Calculated properties

DLPNO-CCSD(T)/CBS//B3LYP-D4 plus ωB97M-V/SMD solvation run on aqueous-phase reaction between H2O2 and Ga(NH2)2(NH3)(NHGa(NH2)2(NH3)) producing Ga(NH2)2(NH3)(OOH) and Ga(NH2)3(NH3), non-ionized species at 1 mol·L⁻¹ in pure water, solvent not modeled explicitly (remark: checked against only a few measurements) finished: reaction Gibbs energy Δ_rG at 25 °C = -20.3 kJ mol⁻¹
ωB97M-V/C-PCM//B3LYP-D4 run on the aqueous reaction HBr + Al(OH)2(NH2)(H2O) → NH3 + AlBr(OH)2(H2O), undissociated molecules at 1 mol/L in pure water, no explicit solvent (remark: checked against only a few measurements) finished: reaction Gibbs energy Δ_rG at 25 °C = -8.4 kJ mol⁻¹
LC-ωPBE-D3(BJ)/SMD//B3LYP-D4 run on aqueous reaction with reactants HOCl and SiH2(OH)(SiH3) and products HCl and SiH2(OH)(OSiH3), non-ionized species at 1 mol·L⁻¹ in pure water, solvent not modeled explicitly (remark: checked against only a few measurements) finished: reaction Gibbs energy Δ_rG at 25 °C = -444.0 kJ mol⁻¹
ωB97M-V/SMD//B3LYP-D4 run on step [SiF3(BH3)]⁻ + CH3C(O)OOH → [SiF3(OBH3)]⁻ + CH3COOH in aqueous medium, non-ionized species at 1 mol·L⁻¹ in pure water, solvent not modeled explicitly (remark: checked against only a few measurements) finished: reaction Gibbs energy Δ_rG at 25 °C = -450.1 kJ mol⁻¹, ΔE_rxn (electronic) = -459.6 kJ mol⁻¹
LC-ωPBE-D3(BJ)/SMD//B3LYP-D4 run on aqueous reaction H14N6Si4 (SMILES N[Si]1(N)N[SiH2]N[SiH2]N[SiH2]N1) + H2O → Si(OH)(NH2)2(NHSiH2NHSiH2NHSiH2NH2), non-ionized species at 1 mol·L⁻¹ in pure water, solvent not modeled explicitly (remark: checked against only a few measurements) finished: reaction Gibbs energy Δ_rG at 25 °C = -16.0 kJ mol⁻¹
DLPNO-CCSD(T)/CBS//B3LYP-D4 plus ωB97M-V/SMD solvation run on aqueous reaction HOCl + H16O2Si10 (SMILES O[Si]1(O)[SiH]2[SiH2][SiH]3[SiH2][SiH]([SiH2]2)[SiH2][SiH]1[SiH2]3) → HCl + H16O3Si10 (SMILES O[Si]1(O)O[SiH]2[SiH2][SiH]3[SiH2][SiH]([SiH2]2)[SiH2][SiH]1[SiH2]3), non-ionized species at 1 mol·L⁻¹ in pure water, solvent not modeled explicitly (remark: checked against only a few measurements) finished: reaction Gibbs energy Δ_rG at 25 °C = -431.9 kJ mol⁻¹
ωB97M-V/SMD//B3LYP-D4 run on aqueous reaction with reactants SiF2(CH3)(OSiH3) and H2O and products SiF2(OH)(CH3) and SiH3(OH), non-ionized species at 1 mol·L⁻¹ in pure water, solvent not modeled explicitly (remark: checked against only a few measurements) finished: reaction Gibbs energy Δ_rG at 25 °C = 4.1 kJ mol⁻¹, ΔE_rxn (electronic) = 17.0 kJ mol⁻¹
LC-ωPBE-D3(BJ)/SMD//B3LYP-D4 run on aqueous reaction with reactants SiF3(CH2SiH3) and H2O2 and products SiF3(OCH2SiH3) and H2O, non-ionized species at 1 mol·L⁻¹ in pure water, solvent not modeled explicitly (remark: checked against only a few measurements) finished: reaction Gibbs energy Δ_rG at 25 °C = -287.0 kJ mol⁻¹
ωB97M-V/C-PCM//B3LYP-D4 run on the aqueous reaction H3PO4 + Zr(OH)(OSiH3)3 → Zr(OH)(OSiH3)2(OP(O)(OH)2) + SiH3(OH), undissociated molecules at 1 mol/L in pure water, no explicit solvent (remark: checked against only a few measurements) finished: reaction Gibbs energy Δ_rG at 25 °C = 11.6 kJ mol⁻¹
PBE0-D3(BJ)/SMD//B3LYP-D4 run on the aqueous reaction SiH2F(SiH3) + S(O)2(OH)(OOH) → SiH2F(OSiH3) + H2SO4, undissociated molecules at 1 mol/L in pure water, no explicit solvent (remark: checked against only a few measurements) finished: reaction Gibbs energy Δ_rG at 25 °C = -531.3 kJ mol⁻¹
r²SCAN-D4/SMD//B3LYP-D4 run on aqueous reaction step H3PO4 + Ga(OH)2(OGaCl2(H2O))(H2O) → P(O)(OH)2(OGaCl2(H2O)) + Ga(OH)3(H2O), non-ionized species at 1 mol·L⁻¹ in pure water, solvent not modeled explicitly (remark: checked against only a few measurements) finished: reaction Gibbs energy Δ_rG at 25 °C = 13.2 kJ mol⁻¹
LC-ωPBE-D3(BJ)/SMD//B3LYP-D4 run on aqueous reaction with reactants H2O and GeH2F(SiH3) and products GeH2F(OH) and SiH4, non-ionized species at 1 mol·L⁻¹ in pure water, solvent not modeled explicitly (remark: checked against only a few measurements) finished: reaction Gibbs energy Δ_rG at 25 °C = -28.7 kJ mol⁻¹